Simulation summary

Calculations on PtNiGeSi (P21) with r2SCAN yield an electronic density of states at the Fermi level N(EF) of 0.358 states/eV per atom.
Calculations on NaVSe2 (R-3m) (on the lattice of NaInSe2) with PBEsol yield an electronic density of states at the Fermi level N(EF) of 1.224 states/eV per atom, a mean Fermi velocity ⟨vF⟩ of 1.249 10⁵ m/s, a spin polarization near the Fermi level of 100 % and a largest atomic spin magnetic moment of 1.939 μB.
With PBEsol, we obtain for WCrO6 (P4/mmm) (at 3 GPa) (remark: doubtful) an electronic density of states at the Fermi level N(EF) of 0.579 states/eV per atom.
With r2SCAN, we obtain for TaGeSi (I4mm) (-1% uniaxial strain along [110]) an electronic density of states at the Fermi level N(EF) of 0.257 states/eV per atom, a mean Fermi velocity ⟨vF⟩ of 8.478 10⁵ m/s, an E_strain of 1.846 meV per atom and an applied uniaxial stress (σ > 0 for tension) of -3.933 GPa.
Calculations on TiTa (Cmmm) (-2.4% uniaxial strain along [100]) with r2SCAN yield an electronic density of states at the Fermi level N(EF) of 1.622 states/eV per atom, a mean Fermi velocity ⟨vF⟩ of 3.767 10⁵ m/s, an E_strain of 2.472 meV per atom and an applied uniaxial stress (σ > 0 for tension) of -1.786 GPa.
Calculations on Cs2CrCl4 (I4/mmm) (+2% biaxial strain in the (001) plane) with PBE yield an electronic density of states at the Fermi level N(EF) of 0.114 states/eV per atom, a spin polarization near the Fermi level of 100 %, a largest atomic spin magnetic moment of 3.382 μB and an average in-plane stress (tensile positive) of 0.707 GPa.
Calculations on tetragonal BaNi2As2 (I4/mmm) with PBEsol yield an electronic density of states at the Fermi level N(EF) of 0.742 states/eV per atom.
With PBE, we obtain for Ta2MoHg (Fm-3m) (remark: doubtful) an electronic density of states at the Fermi level N(EF) of 0.235 states/eV per atom and a mean Fermi velocity ⟨vF⟩ of 2.340 10⁵ m/s.
With PBEsol, we obtain for MoW3 (Fm-3m) (remark: doubtful: the k-mesh, or the interpolation on it, may be too coarse) an electronic density of states at the Fermi level N(EF) of 0.525 states/eV per atom and a mean Fermi velocity ⟨vF⟩ of 5.118 10⁵ m/s.
With PBEsol, we obtain for Cs2ZrF4Br2 (P4/mmm) (+2% uniaxial strain along [001]) (remark: doubtful) an electronic density of states at the Fermi level N(EF) of 0.386 states/eV per atom.
Calculations on PdNiSi (P6_3/mmc) with PBEsol yield an electronic density of states at the Fermi level N(EF) of 0.522 states/eV per atom.
Calculations on MgCoNi2C (P4/mmm) (+1.5% shear strain between [100] and [001]) with PBEsol yield an electronic density of states at the Fermi level N(EF) of 0.681 states/eV per atom, an E_strain of 0.638 meV per atom and a σ_shear of 1.246 GPa.
With LDA+SOC, we obtain for PtPdZn2 (Pmmm) an electronic density of states at the Fermi level N(EF) of 0.200 states/eV per atom and a mean Fermi velocity ⟨vF⟩ of 10.52 10⁵ m/s.
With PBE, we obtain for InAlSbAs (R3m) (on the lattice of InGaSbAs) an electronic density of states at the Fermi level N(EF) of 0.033 states/eV per atom.
With PBEsol, we obtain for Mn2FeCo (P4/mmm) (+1% uniaxial strain along [001]) (remark: doubtful) an electronic density of states at the Fermi level N(EF) of 0.894 states/eV per atom.
With r2SCAN, we obtain for γ-MoC (P-6m2) an electronic density of states at the Fermi level N(EF) of 0.193 states/eV per atom and a mean Fermi velocity ⟨vF⟩ of 5.885 10⁵ m/s.